Simulation summary

Task: estimate the r²SCAN+rVV10+SOC result for Pb substituting for Pd in δ-Pd2Al3 in P-3m1 (3.57% Pb).
Answer: mean density of states in a window of roughly ±0.4 eV centred on EF 0.207 states/eV per atom

Task: estimate the PET-MAD-S 1.6 (machine-learned potential) result for V2Ru2Ga in Cmcm.
Answer: bulk modulus K 198 GPa

Task: estimate the GGA-PBEsol result for Nb substituting for Sc (16-fold site) in Sc3Pt7Si4 in P-1 (1 in 6).
Answer: mean density of states in a window of roughly ±0.4 eV centred on EF 0.479 states/eV per atom

Q: What does LDA give for BaNiPdP4 in I-4m2 (remark: doubtful: it includes the strain energy of another functional's geometry)?
A: The enthalpy of mixing ΔH_mix from the I4/mmm end members BaPd2P4 and BaNi2P4 is 12.87 meV per atom.

Task: estimate the optB88-vdW result for D022 NbPd3 in I4/mmm.
Answer: mean density of states in a window of roughly ±0.4 eV centred on EF 0.528 states/eV per atom

Q: What does GGA-PBEsol give for aluminum incorporated on the indium sublattice in HfPd2In intermetallic in P4/mmm ((001) biaxial strain ε∥ = +1.6% (ordered-cell indexing), 1 of 8 sublattice sites)?
A: The mean density of states in a window of roughly ±0.4 eV centred on EF is 0.525 states/eV per atom.

Q: What does rev-vdW-DF2 give for aluminum incorporated on the germanium sublattice (site 1 of 5) in VMo3Ge5Si3 in Pm (substituted fraction x = 1/10) (remark: doubtful: it includes the strain energy of another functional's geometry)?
A: The energy of substitution is 0.0 eV.

Task: estimate the GGA-PBEsol result for zirconium incorporated on the titanium sublattice (site 3 of 3) in ordered Hf0.5Ti1.5AlC in P3m1 (substituted fraction x = 1/12).
Answer: energy of substitution 0.3 eV

Q: What does PET-OMat-S (machine-learned potential) give for zinc incorporated on the indium sublattice in Ba5Pt2In intermetallic in Fmmm (substituted fraction x = 1/4)?
A: The energy of substitution is 0.7 eV.

Q: What does AM05 give for Sb substituting for Ni in Ni2In3 in P-3m1 (1 in 12)?
A: The mean density of states in a window of roughly ±0.4 eV centred on EF is 0.319 states/eV per atom.

Task: estimate the r²SCAN result for zirconium iron germanide (Zr2Fe3Ge) in P63/mmc.
Answer: mean density of states in a window of roughly ±0.4 eV centred on EF 0.503 states/eV per atom, spin polarization around the Fermi energy -5.08 % and maximum spin magnetic moment on a single atom 2.361 μ_B

Q: What does r²SCAN give for a (10-10)-oriented surface of barium lanthanum telluride (BaLaTe2) in R-3m (slab thickness = 8.0 Å)?
A: The mean NN distance is 3.226 angstrom, the slab thickness between the outermost nuclei is 7.568 angstrom and the minimum nearest-neighbour distance is 3.107 angstrom.

Q: What does GGA-PBEsol give for rubidium iridium oxide (Rb4IrO4) in I4/m (remark: not the ground state)?
A: The formation energy from the elements is -1.2 eV/atom.

Task: estimate the HSE06 result for a (10-10)-oriented surface of Ti3Ru2Sn3 intermetallic in P-62m (slab thickness = 12.6 Å).
Answer: electron work function 4.2 eV

Q: What does r²SCAN give for a (110)-oriented surface of AuInSn intermetallic in F-43m (slab thickness = 11.7 Å)?
A: The electron work function is 4.4 eV.

Q: What does r²SCAN+SOC give for strontium incorporated on the calcium sublattice (3-fold site) in Ca5Au2 intermetallic in P-1 (substituted fraction x = 1/20)?
A: The mean density of states in a window of roughly ±0.4 eV centred on EF is 0.764 states/eV per atom.

Q: What does HSE06 give for the (100) surface of YScAg4 in Cmmm (5.1 Å film)?
A: The electron work function is 3.4 eV.

Task: estimate the optPBE-vdW result for a neutral La-on-Pd antisite in LaPdZnGe2 in I-4m2 (25-atom cell) (remark: doubtful: the average over energy may be far from the value at the Fermi level itself, and can even change the other way).
Answer: mean density of states in a window of roughly ±0.4 eV centred on EF 0.367 states/eV per atom

Q: What does GGA-PBEsol give for a (010)-oriented surface of manganese titanium sulfide (Mn2TiS4) in C2/m (slab thickness = 8.2 Å)?
A: The mean NN distance is 2.277 angstrom, the slab thickness between the outermost nuclei is 7.492 angstrom and the minimum nearest-neighbour distance is 2.215 angstrom.

Task: estimate the HSE06 result for a (110)-oriented film of Ni4Zn intermetallic (roughly 12 Å in thickness, a {210} face of the cubic parent, outermost nickel substituted with copper).
Answer: net spin moment 0.5 μB/atom

Task: estimate the r²SCAN result for Ag substituting for Ni in SrCuNiP2 in I-4m2 (1 in 5).
Answer: mean density of states in a window of roughly ±0.4 eV centred on EF 0.274 states/eV per atom

Task: estimate the PET-OMAD-S (machine-learned potential) result for ordered CrW0.5Mo0.5N2 in P3m1.
Answer: G_Hill 205.5 GPa, Young's modulus (Voigt–Reuss–Hill average) 513.0 GPa, elastic constant C11 573.9 GPa, elastic constant C12 203.3 GPa, elastic constant C13 198.6 GPa and elastic constant C33 726.8 GPa

Q: What does vdW-DF-C09 give for a free-standing 2D crystal of magnesium manganese chloride (Mg2MnCl6) in C2/m (1-layer slab)?
A: The theoretical electronic band gap is 1.9 eV.

Q: What does r²SCAN give for a (11-20)-oriented ordered In0.5Al0.5Te surface in R3m (slab thickness = 10.1 Å)?
A: The surface formation energy is 0.2 J m⁻².

Q: What does GGA-PBEsol give for a neutral magnesium vacancy in MgZrPdAg intermetallic in F-43m (cell size N_atoms = 32)?
A: The mean density of states in a window of roughly ±0.4 eV centred on EF is 0.691 states/eV per atom.

Task: estimate the GGA-PBEsol result for a (110)-oriented ordered Sn0.5Si1.5GeC surface in Fmm2 (slab thickness = 4.9 Å).
Answer: surface formation energy 0.7 J m⁻²

Task: estimate the HSE06 result for platinum incorporated on the copper sublattice in chalcopyrite CuGaSe2 (10% Pt-doped).
Answer: theoretical widest gap in the density of states around EF 0.991 eV, theoretical highest occupied to lowest unoccupied eigenvalue gap 0.991 eV, net magnetic moment of the simulation cell (spin only) 1 μ_B and maximum spin magnetic moment on a single atom 0.511 μ_B
In experiments on undoped CuGaSe2 (chalcopyrite, I-42d), the band gap is 1.7 eV (298 K).

Q: What does GGA-PBEsol give for a (010)-oriented surface of RuCo4Ni intermetallic in Amm2 (slab thickness = 3.8 Å)?
A: The theoretical electronic band gap is 0.0 eV.

Task: estimate the HSE06 result for a (010)-oriented ordered Hg0.6Zn0.4Se0.2Te0.8 surface in Imm2 (slab thickness = 8.9 Å).
Answer: mean NN distance 2.647 angstrom, slab thickness between the outermost nuclei 7.559 angstrom and minimum nearest-neighbour distance 2.503 angstrom

Task: estimate the GGA-PBEsol result for a neutral native cesium interstitial in Cs4Ag2PBi in Amm2 (relative to the pure elements, supercell of 32 atoms) (remark: doubtful).
Answer: formation enthalpy 1.7 eV

Q: What does r²SCAN+SOC give for a (001)-oriented surface of Pd8AuIn2 intermetallic in C2/m (slab thickness = 6.0 Å)?
A: The mean density of states in a window of roughly ±0.2 eV centred on EF is 0.718 states/eV per atom.

Q: What does r²SCAN+rVV10 give for the (101) surface of Tl2MnCl2Br4 in I4/mmm (5.7 Å film)?
A: The net spin moment is 0.3 μB/atom.